Q: What does transition-state theory on RPBE-D3(0) on r2SCAN+rVV10 geometries give for one HCl molecule on free-standing monolayer h-BN with a four-atom hole (one N and its three neighbours) whose 6 rim atoms are replaced by O (remark: not checked against measurements; rough, by a factor of ten or more; no tunnelling)?
A: The base-10 logarithm of the membrane-crossing rate per opening in s⁻¹ from the gas phase at 1 bar and 25 °C is -27.5 and the base-10 logarithm of the membrane-crossing rate per opening in s⁻¹ from the gas phase at 1 bar and 400 °C is -9.4.